Computed values

Task: estimate the DFT-r2SCAN result for Pd8Ag3 (space group #12).
Answer: average nearest-neighbor distance at the 12-coordinate Ag site 2.805 Å

Task: estimate the DFT-r2SCAN result for MnGeO3 ilmenite.
Answer: computed band gap 2.01 eV

Q: What does r²SCAN+rVV10 give for Mn2Cd5Ga (space group #55)?
A: The formation enthalpy is 0.03 eV atom⁻¹.

Q: What does DFT-r2SCAN give for tetragonal AgGaS2 (+3.6% biaxial strain in the (100) plane, other dimensions held)?
A: The mean NN distance is 2.402 Å, the d_min(S–first shell) is 2.327 Å and the maximum distance from S to its first-shell neighbors is 2.629 Å.

Task: estimate the DFT-HSE06 result for Ru3CuAl2 (space group #156).
Answer: electronic DOS in a window of about ±0.2 eV centered on the Fermi energy 0.654 states/eV per atom, GH 80.48 GPa, VRH-averaged elastic modulus E 213.8 GPa, C11 346.3 GPa, C12 172.7 GPa and C13 107.8 GPa

Task: estimate the DFT-r2SCAN result for Mg3Pd3P4 (space group #215).
Answer: computed band gap 0.00 eV

Task: estimate the DFT-PBEsol result for Rb6OSe2 (space group #164).
Answer: effective mass of electrons 0.26 m_e

Q: What does DFT-HSE06 give for HfAuAg (space group #107)?
A: The electronic DOS in a window of about ±0.2 eV centered on the Fermi energy is 0.344 states/eV per atom, the avg. Fermi velocity vF is 2.388 10⁵ m/s, the C11 is 155.4 GPa, the C12 is 162.8 GPa, the C13 is 104.2 GPa and the C33 is 249.7 GPa.